DFT results

| Formula | Case | Method | Remark | Stable charge state q at E_F = E_V (amorphous InGaZn4O7) [e] | Stable charge state with the Fermi level at the conduction band minimum of a-InGaZn4O7 [e] |
|---|---|---|---|---|---|
| interstitial O near the a-HfO2/a-InGaZn4O7 interface | depth of 0.5 Å in amorphous InGaZn4O7 from interface 1, 2 O neighbor(s) in charge state +2, 2 Hf and 1 Zn neighbor(s) in charge state -2 | TASK | one site in one model; shallow levels aren't counted; includes a wider rearrangement of the stack; the defect moves or rebonds away from this site; its depth differs with its charge | 2 | -2 |